Simulation summary

We ran r2SCAN meta-GGA on BaSr2O3 (barium strontium oxide) in P-3m1 and found that its net magnetic moment μ is 0.00 μB per atom.
We ran r2SCAN meta-GGA on Sc4Zr3O12 (scandium zirconium oxide) in R3 and found that its net magnetic moment μ is 0.00 μB per atom.
When tetragonal Ni3P is calculated with r2SCAN meta-GGA, the net magnetic moment μ is 0.00 μB per atom.
When Pt3Si2 (platinum silicide) in Cmcm is calculated with r2SCAN meta-GGA, the net magnetic moment μ is 0.00 μB per atom.
When ScTiB4 in P6/mmm is calculated with r2SCAN meta-GGA, the net magnetic moment μ is 0.00 μB per atom.
We ran r2SCAN meta-GGA on Cu2TiTe3 (copper titanium telluride) in C2/m and found that its net magnetic moment μ is 0.00 μB per atom.
We ran r²SCAN+rVV10 on In7Te in Fm-3m and found that its net magnetic moment μ is 0.00 μB per atom.
When SrCdZn2O4 in I-42m is calculated with r2SCAN meta-GGA, the net magnetic moment μ is 0.00 μB per atom.
When Ge3Sb4O12 in I-43d is calculated with r2SCAN meta-GGA, the net magnetic moment μ is 0.00 μB per atom.
We ran r²SCAN+rVV10 on CeTi2O6 (cerium titanium oxide) in C2/c and found that its net magnetic moment μ is 0.00 μB per atom.
We ran r2SCAN meta-GGA on V2FeB2 in P4/mbm and found that its net magnetic moment μ is 0.00 μB per atom.
We ran r2SCAN meta-GGA on Sr2Mn3O8 (strontium manganese oxide) in C2/m and found that its net magnetic moment μ is 0.00 μB per atom.
When Al2 Cu2 S3 Te1 in C2 is calculated with r2SCAN meta-GGA, the net magnetic moment μ is 0.00 μB per atom.
When Sc3GaTi2O10 in P21 is calculated with r²SCAN+U, the net magnetic moment μ is 0.00 μB per atom.
When Zr32C31 in Pm-3m is calculated with r2SCAN meta-GGA, the net magnetic moment μ is 0.00 μB per atom.
We ran r²SCAN+rVV10 on Ta2Pd3Se8 in Pbam and found that its net magnetic moment μ is 0.00 μB per atom.
When Sc2Sn2O7 (scandium tin oxide) in Pmmn is calculated with r2SCAN meta-GGA, the net magnetic moment μ is 0.00 μB per atom.
We ran r²SCAN+rVV10 on Ga2SiSe in I-42d and found that its net magnetic moment μ is 0.00 μB per atom.
We ran r2SCAN meta-GGA on Sr3Nb4O12 (strontium niobium oxide) in Im-3m and found that its net magnetic moment μ is 0.00 μB per atom.
We ran r²SCAN+rVV10 on K2CuP (potassium copper phosphide) in Cmcm and found that its net magnetic moment μ is 0.00 μB per atom.
When intermetallic MgCuAl2 in Cmcm is calculated with r2SCAN meta-GGA, the net magnetic moment μ is 0.00 μB per atom.
When La2RhBr2 (lanthanum rhodium bromide) in P-3m1 is calculated with r²SCAN+D4, the net magnetic moment μ is 0.00 μB per atom.
We ran r2SCAN meta-GGA on cubic antiperovskite Mn3CuN (remark: the magnetic order is undecided) and found that its net magnetic moment μ is 2.14 μB per atom.
When ScGaO3 (scandium gallium oxide) in C2/m is calculated with r2SCAN meta-GGA, the net magnetic moment μ is 0.00 μB per atom.